First-principles data

r²SCAN predicts that an In atom (neighbours O at 2.16, 2.16, 2.24 and 2.32 Å; nearest metal Zn at 3.29 Å; 1.96 Å from the defect) with the most spin in its sphere at an O vacancy (charge +1; the missing O was bonded to 1 In, 1 Ga and 1 Zn; nearest metals In at 2.0 Å, Zn at 2.0 Å, Ga at 2.6 Å, Ga at 3.2 Å and In at 3.8 Å) in amorphous InGaZnO4 (cooled at 3 K/ps) (remark: a learned potential made the glass; it may ionize in a larger cell; this form is never the stable one in HSE06) has an atomic s spin population ρ_s in the PAW sphere of 0.169 electrons, an α minus β p-electron population in the atom's PAW sphere of 0.076 electrons and a d-projected spin population within the atomic PAW sphere of 0.000 electrons.